* monoclinic InAlPAs in Cm, #8, neutral Al vacancy (next to 1 As and 3 P), supercell size: 36 atoms: r2SCAN meta-GGA (remark: doubtful: the moment doesn't fit the electron count, so bands are partly filled on this k-mesh) total magnetization of the cell 1.501 μB, maximum local spin moment 0.299 μB
* wurtz-stannite Cu2ZnSiS4, Ga dopant on a Zn site, 1 in every 4 substituted: DFT (PBEsol) (remark: doubtful: the moment doesn't fit the electron count, so bands are partly filled on this k-mesh) total magnetization of the cell 0.679 μB, maximum local spin moment 0.148 μB
* MgZnO2 in Cmmm, N substituting for O (site 3 of 4), 1 in 12: r2SCAN meta-GGA (remark: doubtful: the moment doesn't fit the electron count, so bands are partly filled on this k-mesh) total magnetization of the cell 0.875 μB, maximum local spin moment 0.376 μB
* stannite Cu2HgSnTe4, Mn dopant on a Sn site, 1 in every 4 substituted: DFT (PBEsol) (remark: doubtful: the moment doesn't fit the electron count, so bands are partly filled on this k-mesh) total magnetization of the cell 3.224 μB, maximum local spin moment 3.751 μB
* RbK2SbBr6 in R3, neutral Sb vacancy, 40-atom cell: AM05 total magnetization of the cell 2.998 μB, maximum local spin moment 0.349 μB
* tetragonal Zr3SiO8 in I-42m, #121, neutral Zr vacancy (8-fold site), supercell size: 24 atoms: BLYP total magnetization of the cell 4 μB, maximum local spin moment 0.488 μB
* rhombohedral InAlPSb in R3m, #160, Mg dopant on an In site (next to 4 Sb), 1 in every 8 substituted: DFT-LDA (remark: doubtful) total magnetization of the cell 0.000 μB, maximum local spin moment 0.000 μB
* monoclinic Li4Ca3Si2N6 in C2/m, #12, neutral interstitial N, supercell size: 30 atoms: AM05 total magnetization of the cell 1 μB, maximum local spin moment 0.332 μB
* Rb2K2HgP2 in R-3m, In substituting for Hg, 1 in 4: Hartree-Fock (remark: doubtful) total magnetization of the cell 1 μB
* monoclinic MgV2Cl6 in C2/m, #12, neutral Cl vacancy (next to 2 Mg and 1 V), supercell size: 27 atoms: DFT-LDA (remark: not the ground state) total magnetization of the cell 19 μB, maximum local spin moment 3.635 μB
* monoclinic SiO2 in C2/m, #12, Br dopant on an O site (site 4 of 8), 1 in every 24 substituted: vdW-DF2 total magnetization of the cell 1.001 μB, maximum local spin moment 0.254 μB
* MgCd3Te4 in Cm, Ga substituting for Cd (site 2 of 3), 1 in 12: DFT (PBEsol) (remark: doubtful: the moment doesn't fit the electron count, so bands are partly filled on this k-mesh) total magnetization of the cell 0.630 μB, maximum local spin moment 0.146 μB
* Mn2Cr3AlSe8 in R-3m, neutral Al-on-Cr antisite, 28-atom cell: mTASK total magnetization of the cell 35 μB, maximum local spin moment 4.564 μB
* tetragonal BeO in P4_2/mnm, #136, H dopant on an O site, 1 in every 32 substituted: DFT (PBEsol) total magnetization of the cell 1 μB, maximum local spin moment 0.073 μB
* tetragonal Cr4NiGaS8 in I-4m2, #119, Bi dopant on a S site (next to 3 Cr and 1 Ni), 1 in every 16 substituted: HSE06 hybrid DFT (remark: doubtful) total magnetization of the cell 20.95 μB, maximum local spin moment 3.029 μB
* rhombohedral YHBr2 in R3m, #160, neutral H vacancy, supercell size: 28 atoms: r²SCAN+D3(BJ) total magnetization of the cell 1 μB, maximum local spin moment 0.080 μB
* orthorhombic MgVO3 in Cmcm, #63, Au dopant on a vanadium site, dopant: Au, 16.7%: r2SCAN meta-GGA total magnetization of the cell 2 μB, maximum local spin moment 0.753 μB
* monoclinic TlZnCl3 in C2/m, #12, neutral Cl vacancy (1-fold site), supercell size: 30 atoms: DFT (PBEsol) total magnetization of the cell 1 μB, maximum local spin moment 0.196 μB
* rhombohedral La2FeCoO6 in R-3, #148, Sn dopant on a Co site, 1 in every 4 substituted: DFT (PBEsol) (remark: doubtful) total magnetization of the cell 19 μB
* Pb3SnS4 in R-3m, neutral Sn interstitial, 32-atom cell: r²SCAN+rVV10 (remark: doubtful) total magnetization of the cell 0.222 μB, maximum local spin moment 0.034 μB
* orthorhombic perovskite BaTiO3, As dopant on an O site (next to 2 Ti), 1 in every 24 substituted: r²SCAN+rVV10 total magnetization of the cell 1 μB, maximum local spin moment 0.396 μB
* cubic MgTl2MnF6 in Fm-3m, #225, S dopant on a F site, 1 in every 18 substituted: DFT (PBEsol) (remark: doubtful) total magnetization of the cell 14 μB
* triclinic K2MoO3S in P-1, #2, P dopant on a S site, 1 in every 4 substituted: DFT (PBEsol) (remark: doubtful: it relaxed to a cell whose proportions differ from the given one's by over 8%) total magnetization of the cell 1 μB, maximum local spin moment 0.351 μB
* triclinic Ga5Al2As4Sb3 in P1, #1, neutral Sb-on-Al antisite (next to 3 As and 1 Sb), supercell size: 42 atoms: r²SCAN+D3(BJ) (remark: doubtful) total magnetization of the cell 0.222 μB, maximum local spin moment 0.036 μB